{"compound": "low-density amorphous structure of InGaZnO₄ at 4.75 grams per cubic centimetre", "system": "O atom (neighbours Zn at 2.00 Å (which has 4 O), Zn at 2.05 Å (4 O), In at 2.11 Å (6 O), In at 2.15 Å (5 O)), defect-free, quenched sample 6", "method": "LAK ΔSCF on r2SCAN geometries", "remark": "not checked against measurements; a learned potential made the glass", "core-level O 1s binding-energy shift (relative to its element's mean in the defect-free film) [eV]": -0.30}
{"compound": "amorphous SiO2 with 4.1 OH per nm²", "system": "band of the scissor of CH2 bonded to two C (mixed with the antisymmetric deformation of CH3 bonded to C; one mode per cell) at the reacting site after the step O-H* + Si(nPr)Cl3 → O-Si(nPr)Cl2* + HCl, 1.5 nm² cell", "method": "PBEsol", "remark": "such values missed their lab check in r2SCAN+rVV10; one small patch, and a learned potential made the glass; the product may have lower forms", "harmonic wavenumber [cm-1]": 1415}